Computed values

Formula, Space group, Functional, "Bandgap (r2SCAN, SOC not included) [eV]"
LiBrO4·3H2O, "P6_3mc, no. 186", r²SCAN, 4.10
La6Al2SiSe14, "P3, no. 143", r²SCAN, 2.01
GeF2, Pnma, r²SCAN, 4.51
TlInCl2, "P4mm, no. 99", r²SCAN, 2.44
Na2ScSbS4, Imma, r²SCAN, 1.59
TlAg2GaF6, "R-3, no. 148", r²SCAN, 3.37
La2AgP2O, C2/m, r²SCAN, 0.35
Fr2NaAcI6, Fm-3m, r²SCAN, 4.19